We ran r2SCAN meta-GGA on HfZrTc2 (Fm-3m) and found that its energy of formation is -0.45 eV per atom.

When monoclinic AgSbS2 (C2/c) is calculated with r²SCAN+rVV10, the energy of formation is -0.24 eV per atom. Experiment gives AgSbS2 (phase not stated) a formation enthalpy of -103 kJ/mol (298 K, EMF).

When tetragonal NaPd2H2 (I4/mmm) is calculated with r2SCAN meta-GGA, the density is 7.18 g/cm³, the energy above competing phases is 71 meV/atom and the states at Fermi level is 0.17 per eV per atom.

When tetragonal Ba2YAgO5 (P4/mmm) is calculated with G0W0@r²SCAN, the calculated excess of the least direct gap over the band gap by G0W0, before the exciton is 0.14 eV.

When trigonal Cd3PCl3 (P-3m1) is calculated with r²SCAN+rVV10 (remark: or more), the hole mass in the heaviest direction is 50 mₑ.

We ran HSE06 hybrid DFT on orthorhombic Hf2N2Se (Immm) and found that its calculated least direct gap is 2.96 eV.

We ran r2SCAN meta-GGA on hexagonal Zr5Pb3O (P6_3/mcm) and found that its volume is 20.5 Å³ per atom.

We ran HSE06 hybrid DFT on orthorhombic CaAsN (Pnma) and found that its calculated least direct gap is 1.01 eV.

When cubic perovskite LiBaH3 is calculated with r2SCAN meta-GGA, the density is 3.83 g/cm³, the energy above competing phases is -58 meV/atom and the cohesive energy is 2.75 eV/atom. In the lab, it shows a density of 3.756 g/cm³ (perovskite, X-ray powder diffraction).

We ran HSE06+D3 on monoclinic ThZrSe6 (Pm) and found that its net moment is 0.00 μB per atom.

When RbTh2Se6 (Immm) is calculated with r²SCAN+rVV10, from the optical spectrum, the plasma energy of the free electrons is 3.90 eV.

We ran HSE06 hybrid DFT on rhombohedral Na4HgP2 (R-3m) and found that its calculated least direct gap is 1.76 eV, its density is 3.19 g/cm³ and its energy above competing phases is -38 meV/atom.

We ran r²SCAN+rVV10 on tetragonal Cu2BeI4 (I-42m) (remark: without LO-TO splitting) and found that its top optical phonon is 422 cm⁻¹.

When hexagonal Ba3(BO3)(PO4) (P6_3mc) is calculated with r2SCAN meta-GGA, the density is 4.83 g/cm³, the energy above competing phases is 29 meV/atom and the cohesive energy is 6.03 eV/atom. Experiment gives Ba3(BO3)(PO4) (P63mc) a density of 4.883 g/cm³ (hexagonal, calculated from X-ray cell).

We ran r²SCAN+rVV10 on Cs2S2 (Pbam) and found that its calculated least direct gap is 2.17 eV.

When triclinic Ca6Hg2Zn6F25 (P-1) is calculated with r2SCAN meta-GGA, the density is 4.22 g/cm³ and the cohesive energy is 4.31 eV/atom.

When Sc2SnC (P63/mmc) is calculated with r²SCAN+rVV10, the net moment is 0.00 μB per atom.

When tetragonal YbAg4 (I4/m) is calculated with PBEsol, Reuss's bound at 300 K, the Reuss bulk modulus at 300 K by PBEsol is 78.9 GPa.

We ran Boltzmann equation in PET-MAD, on a structure that the potential relaxed and DFT didn't on orthorhombic BaHfTe3 (Pnma) (temperature: 300) and found that its share of the lattice thermal conductivity that is tunnelling between modes at 300 K by the Boltzmann equation in a learned potential is 22 %, its share of the heat-carrying phonons' scattering that is by four-phonon collisions at 300 K by the Boltzmann equation in a learned potential is 11 % and its free path beyond which half of the heat is carried at 300 K by the Boltzmann equation in a learned potential is 5.5 nm.

When triclinic H8Si7O3F6 (P1) is calculated with r²SCAN+rVV10, the net moment is 0.00 μB per atom.

We ran r²SCAN+U+rVV10 on hexagonal AuCrO2 (P6_3/mmc) and found that its calculated band gap is 1.46 eV.

We ran a relaxation time of 10 fs in r²SCAN with spin-orbit coupling on tetragonal LiMgP (P4/nmm) (temperature: 600, doping: 20) and found that its peak power factor with electrons at 600 K for 10 fs is 37.4 μW/(cm K²) and its peak power factor with holes at 600 K for 10 fs is 48.8 μW/(cm K²).

When monoclinic CuTh2Te6 (P2_1/m) is calculated with r²SCAN+rVV10, from the Fermi surface, the mean plasma frequency is 3.65 eV.

When sophiite (Zn2(SeO3)Cl2) is calculated with r²SCAN+D4, the density is 3.74 g/cm³ and the energy above competing phases is -1 meV/atom. In the lab, Zn2(SeO3)Cl2 (Pccn) shows a density of 3.64 g/cm³ (α, orthorhombic, calculated from X-ray cell).